Calculations on Ru2ZrGe (space group P4/mmm) with hybrid DFT (HSE06) (remark: doubtful: the cell and its end members may not have kept one structure) yield a ΔE_mix vs. Pm-3m RuGe and Pm-3m RuZr of -128.9 meV per atom.